Formula; Space group; Theory; Result
Al3LaSc2; P4/mmm, No. 123; DFT-PBEsol; "single-crystal elastic constant C33 98.90 GPa; single-crystal elastic constant C44 72.55 GPa; ħω_p (directional average) 3.192 eV; intraband plasma frequency ωp (E ∥ ab) 3.584 eV; c-axis Drude plasma frequency 2.211 eV; product of resistivity and electron mean free path, averaged over directions 19.32 10⁻¹⁶ Ω m²"
STeTlY; R3m, No. 160; DFT-r2SCAN; "mass density 6.092 g cm⁻³; ⟨dNN⟩ 2.971 Å; lattice parameter a 4.221 Å; unit cell dimension c 24.00 Å; mean Tl-site bond distance (CN = 7) 3.484 Å"